DFT-r2SCAN run on a-In–Ga–Zn–O with cation ratio In:Ga:Zn = 1:4:1, O atom (bonded to 3 Ga; 2.86 Å from the defect) at an O vacancy holding one H (charge -1; as H on metal; the missing O was bonded to 1 In and 2 Ga; nearest metals Ga at 1.8 Å, Ga at 2.0 Å, In at 2.5 Å, Zn at 3.3 Å and Ga at 3.4 Å) (remark: such values missed their lab check; a learned potential made the glass; it may ionize in a larger cell; metals trap two of the electrons, and in HSE06 such forms are almost never as stable as charge +1) finished: quadrupole coupling C_Q of ¹⁷O = 5.38 MHz, field-gradient asymmetry η = 0.21
DFT-r2SCAN run on a-In–Ga–Zn–O with cation ratio In:Ga:Zn = 4:1:1, O atom (bonded to 4 In; 3.92 Å from the defect) (the higher in coupling of 2 such) at two interstitial H from a split H2 (charge 0; as one H on metal and a hydroxyl; the metals nearest to either H are In at 1.8 Å, In at 2.6 Å, In at 2.6 Å, In at 2.6 Å and In at 2.7 Å) (remark: such values missed their lab check; a learned potential made the glass) finished: quadrupole coupling C_Q of ¹⁷O = 2.72 MHz, field-gradient asymmetry η = 0.25